First-principles data

PBE0-D3(BJ)//ωB97X-D3(BJ) (ωB97X-V for some structures) predicts that the exit-channel complex of the gas-phase WO(CH3)F3 + Al(CH3)3 → WO(CH3)2F2 + Al(CH3)2F ligand exchange (total electron spin 0) (remark: not checked against measurements) has a relative enthalpy at 298 K (vs. separated reactants) of -159.2 kJ/mol.
PW6B95-D3(BJ)//ωB97X-D3(BJ) predicts that the reactant adduct in the vapor-phase ligand-exchange step VOCl3 + AlI3 → VOCl2I + AlClI2 (total electron spin 0) (remark: not checked against measurements) has a relative enthalpy at 298 K (vs. separated reactants) of -64.7 kJ/mol.
PW6B95-D3(BJ)//ωB97X-D3(BJ) gives the pre-reactive complex for the protonolysis reaction Ru(NH2)2Cl2 + NH3 → Ru(NH2)3Cl + HCl in the gas phase (total electron spin 0) (remark: not checked against measurements) a relative enthalpy at 298 K (vs. separated reactants) of -125.1 kJ/mol.
ωB97M-V//ωB97X-D3(BJ) predicts that an intermediate formed when MoO2Br2 undergoes gas-phase ligand exchange with TiCl4 to yield MoO2BrCl and TiBrCl3 (singlet, whose only reacting bonds are the old Mo-Br and the new Mo-Cl, off the path) (remark: not checked against measurements) has a relative enthalpy at 298 K (vs. separated reactants) of 5.0 kJ/mol.